Crystal; System; Method; Remark; Result
V_N + H near the Al₂O₃/GaN(0001) interface; 1.5 Å inside GaN from interface 1, Al₂O₃/GaN on the (0001) Ga face; HSE06 hybrid DFT; "one site in one model; one charge is only metastable; includes a wider rearrangement of the stack; its depth differs with its charge; this method missed its lab check"; "ε(0/-1) − E_VBM, GaN 3.51 eV; ε(0/-2) − E_VBM, GaN 3.47 eV; ε(-1/-2) − E_VBM, GaN 3.43 eV"
near-interfacial nitrogen vacancy in the Al₂SiO₅/GaN(0001) system; depth 6.2 Å in GaN, interface 2 = N-polar (0001̄) GaN meeting Al₂SiO₅, 4 Ga nearest neighbours; HISS; "one site in one model; a metastable level in HSE06; the same calculation in HSE06 missed its lab check"; "ε(+3/+2) − E_VBM, GaN 0.88 eV; ε(+2/+1) − E_VBM, GaN 0.74 eV"
Ga dangling bond with three N back-bonds plus an added Br atom near the interface between SiO₂ and the polar faces of GaN; 0.7 Å inside GaN from interface 1, SiO₂/GaN on the (0001) Ga face; r2SCAN meta-GGA; "one site in one model; one charge is only metastable; a lower structure may be missing; the passivant doesn't stay bonded at the defect; the defect moves or rebonds away from this site; the same calculation in HSE06 missed its lab check"; ε(0/-1) − E_VBM, GaN 2.90 eV